Experiment gives BP (zinc blende, F-43m) a band gap of 2.0 eV. According to WC, wurtzite boron phosphide has a calculated widest gap near the Fermi level of 1.004 eV and a calculated gap between filled and empty levels of 1.004 eV.
At the LDA level, ordered CuSn$_{0.5}$Ge$_{0.5}$O$_{3}$ (space group Pmm2) shows a density of states within about 0.4 eV of the Fermi level of 0.396 states/eV per atom.
According to r²SCAN, FeV$_{3}$Ti$_{2}$ (space group R$\bar{3}$m) has a lattice constant a of 5.029 Å and a lattice constant c of 11.52 Å.
At the PBEsol level, Au$_{3}$Pd$_{3}$Sc (space group R$\bar{3}$) shows a bulk modulus of 168 GPa.
At the r²SCAN level, the (110) AlZnY$_{2}$ surface (space group Fm$\bar{3}$m) (12.6 Å slab) shows a mean distance to the nearest neighbour of 3.071 Å, a distance between the film's outermost nuclei of 10.25 Å and a shortest distance between two atoms of 3.004 Å.
At the r2SCAN+SOC level, MoW$_{2}$Ta (space group Fm$\bar{3}$m) shows a volume of 16.3 Å³ per atom.
According to r²SCAN, a neutral Cu interstitial in Sr5Cu2O8 (space group I4/mmm) (45-atom cell, from the pure elements) has a formation energy of 0.99 eV.
At the SOGGA level, Ba2MgSeO6 (space group Fm-3m) (remark: doubtful) shows a hole mass (harmonic mean over directions) of 1.374 m_e.
According to r²SCAN, Al$_{2}$Cu$_{3}$Y$_{2}$ (space group C2/m) has a formation energy of -0.37 eV per atom.
According to PBEsol+SOC, Cu$_{\mathrm{Ni}}$ (next to 4 C) in NiCsC$_{2}$N$_{2}$Cl (space group I4/mmm) (1 of 4 replaced) (remark: doubtful: the run may have ended in a false, metastable or unconverged electronic or spin state) has a calculated widest gap near the Fermi level of 0.246 eV and a calculated gap between filled and empty levels of 0.000 eV.
According to PET-OMat-S (machine-learned potential), V$_{\mathrm{Ir}}$[0] in IrB$_{3}$ (space group P$\bar{6}$m2) (72-atom supercell, Ir-rich conditions) has a formation energy of 1.25 eV.
According to LAK, a 2D slab of ordered BiSbSe$_{1.5}$Te$_{1.5}$ has an ionization energy of 5.39 eV.
At the PBEsol+DMFT level, Rh$_{2}$Ta (space group Pnma) shows a largest lasting moment of a d shell in the paramagnet of 0.054 μB, a largest instantaneous moment of a d shell of 1.249 μB and a mass enhancement of the quasiparticles of 1.082.
At the HSE06 level, the (001) MoHfGe surface (space group Pnma) (16.5 Å slab) (remark: doubtful: it includes the strain energy of another functional's geometry) shows a surface energy of 2.41 J/m².
According to r2SCAN0, BiMnSe$_{2}$I (space group C2/m) (remark: not the ground state) has a calculated widest gap near the Fermi level of 2.741 eV, a calculated gap between filled and empty levels of 2.741 eV and a largest spin moment on one atom of 4.696 μB.
At the HISS level, the (100) CdBeSe$_{2}$ surface (space group Pna2$_{1}$) (16.8 Å slab) shows a calculated band gap of 3.28 eV.
At the r2SCAN+rVV10 level, S$_{\mathrm{Si}}$ (11-fold site) in Al$_{2}$Fe$_{3}$Si$_{3}$ (space group P$\bar{1}$) (1 of 12 replaced) shows a substitution energy of 1.38 eV.
According to HSE06, Pb$_{\mathrm{Zr}}$ in CrTi$_{3}$Zr$_{2}$N$_{6}$ (space group P$\bar{1}$) (1 of 4 replaced) (remark: doubtful: a reported test of magnetic order or of stability may not show what is said of it) has a net spin moment of the cell of 4.254 μB.
According to HSE06+D3(BJ), Ta2W2S7Se (space group Cm) (remark: doubtful: it includes the strain energy of another functional's geometry) has a formation energy of -1.10 eV per atom.
At the HSE06 level, the (110) ordered CdS$_{0.5}$Se$_{0.5}$ surface (space group I$\bar{4}$2d) (4.2 Å slab) shows a calculated band gap of 2.91 eV.
At the LDA level, Sn$_{\mathrm{Cu}}$ in Cu$_{2}$AgPS$_{4}$ (space group Pmn2$_{1}$) (1 of 8 replaced) (remark: doubtful) shows a net spin moment of the cell of 0.000 μB and a largest spin moment on one atom of 0.000 μB.
At the r²SCAN level, the (010) surface of HfZrN2 (space group Pmmn) (4.5 Å film) shows a mean distance to the nearest neighbour of 2.186 Å, a distance between the film's outermost nuclei of 2.562 Å and a shortest distance between two atoms of 2.122 Å.
According to r²SCAN, SrHOCl (space group P6$_{3}$mc) has a formation energy of -2.35 eV per atom.
According to HISS+SOC, the (100) ordered Ba$_{0.5}$Sr$_{0.5}$WO$_{4}$ surface (space group I$\bar{4}$m2) (11.8 Å slab) has an ionization energy of 9.00 eV.
At the TM level, RhLa$_{2}$CaS$_{6}$ (space group R$\bar{3}$) shows a calculated band gap of 0.00 eV.
At the r²SCAN level, the (001) InKGe$_{2}$O$_{6}$ surface (space group C2/c) (8.2 Å slab) shows a mean distance to the nearest neighbour of 1.865 Å, a distance between the film's outermost nuclei of 8.294 Å and a shortest distance between two atoms of 1.680 Å.
At the r2SCAN+D3(BJ)-ATM level, a neutral C vacancy (site 6 of 8) in Ti3Si5C8 (space group Pm) (32-atom cell) (remark: doubtful: the moment doesn't fit the electron count, so bands are partly filled on this k-mesh) shows a calculated widest gap near the Fermi level of 0.709 eV and a calculated gap between filled and empty levels of 0.000 eV.
According to r2SCAN+rVV10, Mn substituting for Mg in MgMoN2 (space group P63/mmc) (5.56% Mn) has a net spin moment of the cell of 5 μB and a largest spin moment on one atom of 4.097 μB.
Experiment gives Co0.5Ni0.5 (alloy, fcc, Fm-3m) a saturation moment per atom of 1.173 μB (298 K). According to LDA, NiCo (space group P$\bar{6}$m2) has a magnetic moment of 1.12 μB per atom.
At the r2SCAN+rVV10 level, YCaAsS (space group R3m) shows a hole mass (harmonic mean over directions) of 0.397 m_e.
At the MACE-MPA-0 (machine-learned potential) level, In$_{4}$Ag$_{2}$PdLa (space group R$\bar{3}$m) shows a volume of 23.0 Å³ per atom.
At the PBEsol level, the (101) InIr$_{4}$Sc$_{5}$ surface (space group P4/mmm) (9.2 Å slab) shows a work function of 3.67 eV.